First-principles data

| formula | symmetry | method | result |
|---|---|---|---|
| Ag3IrCl6F2 | C2/m | r2SCAN | field gradient Vzz (Ir) -2.88 ×10²¹ V/m²; field gradient's asymmetry (Ir) 0.09; quadrupole coupling size (Ir) 56.8 MHz; highest NQR line (Ir) 28.5 MHz |
| La3PdZn3 | Imm2 | r2SCAN | field gradient Vzz (Pd) 14.5 ×10²¹ V/m²; field gradient's asymmetry (Pd) 0.03; quadrupole coupling size (Pd) 231 MHz; highest NQR line (Pd) 69.2 MHz |
| Ca3CuAu | C2/m | r2SCAN | field gradient Vzz (Au) -14.0 ×10²¹ V/m²; field gradient's asymmetry (Au) 0.20 |
| Sr3Au2Ge2 | C2/m | r2SCAN | field gradient Vzz (Au) 45.5 ×10²¹ V/m²; field gradient's asymmetry (Au) 0.50; quadrupole coupling size (Au) 602 MHz; highest NQR line (Au) 313 MHz; field gradient's asymmetry (Ge) 0.07 |
| La8Ir3PTe4 | R-3m | r²SCAN+rVV10 | field gradient Vzz (Ir) -12.7 ×10²¹ V/m²; field gradient's asymmetry (Ir) 0.09; quadrupole coupling size (Ir) 251 MHz; highest NQR line (Ir) 126 MHz |
| ordered Mg0.5Hg0.25Cd0.25S | I-42m | r2SCAN | field gradient Vzz (Hg) -2.57 ×10²¹ V/m²; field gradient's asymmetry (Hg) 0.00 |
| IrCu4Zn4 | I4/mmm | r2SCAN | field gradient Vzz (Ir) 7.99 ×10²¹ V/m²; field gradient's asymmetry (Ir) 0.00; quadrupole coupling size (Ir) 158 MHz; highest NQR line (Ir) 78.8 MHz |
| NaGd2OsO6 | P21/c | r2SCAN | field gradient Vzz (Na) -0.52 ×10²¹ V/m² |
| Ta2V2AuC3 | P63/mmc | r2SCAN | field gradient Vzz (Ta) -2.11 ×10²¹ V/m²; field gradient's asymmetry (Ta) 0.10; quadrupole coupling size (Ta) 162 MHz; highest NQR line (Ta) 34.6 MHz |
| Au2Ga2Bi | I4/mmm | r2SCAN | field gradient Vzz (Au) -14.6 ×10²¹ V/m²; field gradient's asymmetry (Au) 0.00; quadrupole coupling size (Au) 194 MHz; highest NQR line (Au) 96.8 MHz |
| Ti3Ni3Pt2 | Pmmm | r2SCAN | field gradient Vzz (Pt) -7.68 ×10²¹ V/m²; field gradient's asymmetry (Pt) 0.27 |
| HfPdAu | P4/nmm | r2SCAN | field gradient Vzz (Hf) 0.64 ×10²¹ V/m²; quadrupole coupling size (Hf) 52.5 MHz; highest NQR line (Hf) 11.2 MHz |
| Y3Pt | Pnma | r2SCAN | field gradient Vzz (Pt) 31.0 ×10²¹ V/m²; field gradient's asymmetry (Pt) 0.58 |
| CaIrSi2 | Cmcm | r2SCAN | field gradient Vzz (Ir) 15.2 ×10²¹ V/m²; field gradient's asymmetry (Ir) 0.91 |
| NaLi2IrCl6 | R3 | r2SCAN | field gradient Vzz (Ir) 0.35 ×10²¹ V/m²; field gradient's asymmetry (Ir) 0.00 |
| MgZr2Au | P4mm | r2SCAN | field gradient Vzz (Au) -7.37 ×10²¹ V/m²; field gradient's asymmetry (Au) 0.00 |